Crystal & Symmetry & System & Theory & Remark & Result & lab value \\
\hline
GdScSi & I4/mmm, #139 & under biaxial strain of +4.5% in the (001) plane, other dimensions fixed & DFT (PBEsol) & - & total magnetic moment per atom 2.61 μB per atom & - \\
TaW5Mo & Fmm2, #42 & - & DFT (PBEsol) & - & heat of formation -0.04 eV atom⁻¹ & - \\
CaGaAsO & P63mc, #186 & shear strain of +2.25% between the [0001] and [1-100] directions & HISS & doubtful & effective mass of electrons 0.27 m0 & - \\
NaCuCdS2 & P3m1, #156 & under 3 GPa pressure & HSE06 hybrid DFT & - & cell volume per atom 19.2 A^3/atom & - \\
In5GaP3Sb3 & P3m1, #156 & - & DFT (PBEsol) & - & bulk modulus B 53 GPa & - \\
Ni2In3 & P-3m1 & - & r2SCAN meta-GGA & - & unit cell dimension a 4.378 Å; cell parameter along the c axis 5.316 Å; volumetric mass density 8.693 g/cm³; average nearest-neighbor distance ⟨d_NN⟩ 2.632 Å; smallest first-neighbour distance of nickel 2.631 Å; distance from Ni to its farthest first-shell neighbor 2.942 Å & a = 4.39, c = 5.3 Å (δ', D5_13) \\
W5CoRu5Pt & Imm2, #44 & in the Nb5CoRu5Pt lattice & r²SCAN+rVV10 & - & theoretical VBM–CBM gap 0.00 eV & - \\
Ta6WPd & I4/mmm, #139 & - & SevenNet-0 (machine-learned potential) & - & heat of formation -0.15 eV atom⁻¹ & - \\
NbMoSe4 & P-3m1, #164 & -3% axial strain in the [11-20] direction & DFT-LDA & - & mean density of states in a window of roughly ±0.4 eV centred on E_F 0.410 states/eV per atom & - \\
MgScAlTe4 & I-4, #82 & -1% axial strain in the [110] direction & SevenNet-0 (machine-learned potential) & - & cell volume per atom 34.8 A^3/atom & - \\
BaCuTe2 & P4/nmm & -0.5% biaxial strain in the (001) plane & PET-MAD-S 1.6 (machine-learned potential) & - & strain-induced change in total energy 0.389 meV per atom; mean in-plane normal stress in the tension-positive convention -0.409 GPa & - \\
La2Ni4AlSi3 & P-4m2, #115 & - & r2SCAN meta-GGA & - & volumetric mass density 6.338 g/cm³; average nearest-neighbor distance ⟨d_NN⟩ 2.536 Å; unit cell dimension a 4.088 Å; cell parameter along the c axis 9.780 Å; average Al-site bond length (4 nearest neighbors) 2.419 Å & - \\